First-principles data

isolated system of one neutral scandium atom and one neutral bismuth atom, lowest state found, referenced to the free atoms by scalar-relativistic LDA (remark: not checked against measurements; lacks spin-orbit coupling, which matters here) -> two-body interaction energy at 1.1 Å separation 132.1 eV, two-body interaction energy at 1.2 Å separation 89.40 eV, two-body interaction energy at 1.3 Å separation 60.61 eV, two-body interaction energy at 1.4 Å separation 40.41 eV, two-body interaction energy at 1.5 Å separation 26.78 eV, two-body interaction energy at 1.6 Å separation 17.24 eV
isolated system of one neutral beryllium atom and one neutral nickel atom, lowest state found, referenced to the free atoms by scalar-relativistic PBE0 (remark: not checked against measurements) -> two-body interaction energy at 1.4 Å separation 0.779 eV, two-body interaction energy at 1.5 Å separation -0.108 eV, two-body interaction energy at 1.6 Å separation -0.600 eV